1. SbI₄ [Imma], lead dopant on an antimony site, 1 in every 6 substituted: PBEsol+D3(BJ) density of states N(E) averaged over approximately EF ± 0.4 eV 0.647 states/eV per atom
2. Ge₃C [Cm], antimony dopant on a germanium site (site 1 of 12), 1 in every 36 substituted: DFT (r2SCAN) density of states N(E) averaged over approximately EF ± 0.4 eV 0.122 states/eV per atom